DFT results

LiAl2(OH)6Cl (P63/mcm, #193) was studied in r2SCAN+rVV10 shifted to the HSE06 gap, where its onset of direct absorption at 1 per μm equals 6.74 eV, its theoretical onset above band gap equals 0.07 eV, its onset of direct absorption at 10 per μm equals 7.33 eV, its direct absorption at 589 nm equals 0.00 per μm and its efficiency of an ideal solar cell 0.5 μm thick by direct absorption equals 0.0 %.
Within r²SCAN, BaCuF6 (barium copper fluoride) (P-1, #2) is found to have an elastic constant (C45) of 7.0 GPa, an elastic constant (C46) of 4.1 GPa and an elastic constant (C56) of 9.9 GPa.
Cu2GeTeSe2 (Imm2, #44) was studied in r²SCAN, where its colour CIELAB (L*) equals 63, its colour CIELAB (a*) equals -2, its colour CIELAB (b*) equals -2 and its colour CIELAB (C*) equals 2.
RaEuTe2 (R-3m) was studied in r2SCAN+rVV10, where its formation energy equals -1.95 eV/atom.
FeVTe4 (C2/m) was studied in r2SCAN+rVV10, where its largest spin moment within a sphere equals 2.53 μB.
the La-Mg-Rh compound LaMgRh4 (F-43m, #216) was studied in r²SCAN, where its mean Bader basin volume (La) equals 19.6 Å³, its mean Bader basin volume (Mg) equals 6.5 Å³ and its mean Bader basin volume (Rh) equals 19.8 Å³.
Within r2SCAN+rVV10, Nd2TeS2 (P-3m1, #164) is found to have a band centre from the valence band top (filled shells, S 3p) of -2.40 eV.
PrCu2Si2 (praseodymium copper silicide) (I4/mmm, #139) was studied in r²SCAN, where its unscreened plasma energy of free electrons equals 5.25 eV, its lowest plasmon equals 15.48 eV, its sunlight absorbed by an opaque piece equals 46 %, its daylight through a 10 nm film equals 27 %, its width of hyperbolic range equals 0.00 eV and its mean interband ε2 from 800 to 2500 nm equals 15.
Within r2SCAN+rVV10, C14H16O8S (P21, #4) is found to have a volume of 9.3 Å³/atom.
Within r²SCAN, LiBaBiS3 (lithium barium bismuth sulfide) (Pnma, #62) is found to have a mean Bader basin volume (Li) of 3.5 Å³, a mean Bader basin volume (Ba) of 27.1 Å³, a mean Bader basin volume (Bi) of 21.7 Å³ and a mean Bader basin volume (S) of 32.0 Å³.
Within r²SCAN, LaCo4Sb12 (lanthanum cobalt antimonide) (Im-3, #204) is found to have a mean Bader charge (La) of 1.46 e, a mean Bader charge (Co) of -0.19 e and a mean Bader charge (Sb) of -0.06 e.
Na2LaHgF8 (sodium lanthanum mercury fluoride) (P-1, #2) was studied in r²SCAN, where its site moments (Hg) equals 0.33 μB.
Na3Ce2PaSe6 (sodium cerium protactinium selenide) (C2/m, #12) was studied in r2SCAN+rVV10, where its nearest neighbours (Pa–Se) equals 2.92 Å, its nearest neighbours (Ce–Se) equals 2.99 Å and its nearest neighbours (Na–Se) equals 2.99 Å.
Within r²SCAN, the Np-Ni-Sn compound NpNiSn (Pnma, #62) is found to have a states at the Fermi level of 0.68 per eV per atom.
Within r²SCAN, Zr3GaO (zirconium gallium oxide) (Cmcm, #63) is found to have a resistivity times mean free path along worst axis of 53.0 ×10⁻¹⁶ Ω m².
Within r²SCAN, the Sr-Ca compound SrCa8 (I4/mmm, #139) is found to have a field gradient Vzz (Sr) of -0.20 ×10²¹ V/m², a field gradient's asymmetry (Sr) of 0.00, a quadrupole coupling size (Sr) of 1.51 MHz and a highest NQR line (Sr) of 0.252 MHz.
BaSrCa2In2 (P-3m1) was studied in r²SCAN, where its volume equals 37.2 Å³/atom.
Cs2SiOS2 (P-1, #2) was studied in r2SCAN+rVV10 shifted to the HSE06 gap, where its refractive index at 589 nm (at 30° from a) equals 1.78, its refractive index at 589 nm (at 17° from c) equals 1.82 and its refractive index at 589 nm (at 31° from b) equals 1.93.
V6MoFe5 (Immm) was studied in r²SCAN, where its elastic constant (C11) equals 242 GPa, its elastic constant (C12) equals 53.3 GPa, its elastic constant (C13) equals 59.5 GPa, its elastic constant (C22) equals 253 GPa, its elastic constant (C23) equals 58.6 GPa and its elastic constant (C33) equals 240 GPa.
CaPdGa2Si (Cmcm) was studied in r²SCAN, where its width of hyperbolic range equals 0.00 eV and its mean interband ε2 from 800 to 2500 nm equals 31.
Within r2SCAN+U, KCrW2O8 (P-3m1) is found to have an electron density of states mass of 4.7 m_e, an effective density of conduction states at 300 K of 2.5e+20 per cm³, a distance to the next conduction band of its spin of 0.01 eV, a hole mass of 5.0 m_e, a hole density of states mass of 10 m_e and an effective density of valence states at 300 K of 8.1e+20 per cm³.
Within r2SCAN+rVV10, K3Na3GeI8 (R-3m, #166) is found to have a mean Bader basin volume (K) of 22.5 Å³, a mean Bader basin volume (Na) of 10.3 Å³, a mean Bader basin volume (Ge) of 20.1 Å³ and a mean Bader basin volume (I) of 55.6 Å³.
Within r2SCAN+U, Ni2MnSnO6 (nickel manganese tin oxide) (R3, #146) is found to have an other spins edge below the valence band top of 0.10 eV and an other spins edge above the conduction band bottom of 0.98 eV.
C6H11NO2 (P21/c, #14) was studied in r2SCAN+rVV10, where its electrons per atom (filled shells, C 2p) equals 2.8, its band centre from the valence band top (filled shells, C 2p) equals -4.67 eV, its electrons per atom (filled shells, H 1s) equals 0.7, its band centre from the valence band top (filled shells, H 1s) equals -5.39 eV, its electrons per atom (filled shells, O 2p) equals 4.8 and its band centre from the valence band top (filled shells, O 2p) equals -3.13 eV.
Na2TaVSe4 (sodium tantalum vanadium selenide) (P-6m2, #187) was studied in r²SCAN, where its states at the Fermi level equals 0.17 per eV per atom.
NaAl(SeO4)2 (C2/m, #12) was studied in r²SCAN, where its elastic constant (C11) equals 96.6 GPa, its elastic constant (C12) equals 47.1 GPa, its elastic constant (C13) equals 12.7 GPa, its elastic constant (C22) equals 214 GPa, its elastic constant (C23) equals 25.3 GPa and its elastic constant (C33) equals 47.9 GPa.
The 119Sn Mössbauer parameters of SrMgSn(PO4)2 (P-1, #2) was studied in r²SCAN, where its isomer shift against CaSnO3 or SnO2 (Sn) equals 3.14 mm/s, its quadrupole splitting (Sn) equals 2.10 mm/s, its field gradient Vzz (Sn) equals -25.1 ×10²¹ V/m² and its field gradient's asymmetry (Sn) equals 0.18.
Within r2SCAN+rVV10, CH4N6 (P21/c, #14) is found to have a distance to the next valence band of 0.00 eV.
the Sc-Rh-Al compound Sc2Rh3Al (P4/mmm, #123) was studied in r²SCAN, where its permittivity at 633 nm (ε1) equals -1.9 and its permittivity at 633 nm (ε2) equals 14.
Sr6CrRu2O12 (strontium chromium ruthenium oxide) (C2/m, #12) was studied in r2SCAN+U, where its mean Bader charge (Sr) equals 1.59 e, its mean Bader charge (Cr) equals 1.90 e, its mean Bader charge (Ru) equals 1.94 e and its mean Bader charge (O) equals -1.28 e.
Y3Fe4Al2 (P-1) was studied in r²SCAN, where its magnetic moment equals 0.00 μB/atom.
Ca4LaS5 (calcium lanthanum sulfide) (I4/mmm, #139) was studied in r²SCAN, where its reflectance (450 nm) equals 13 %, its reflectance (550 nm) equals 10 %, its reflectance (633 nm) equals 9 % and its reflectance (650 nm) equals 8 %.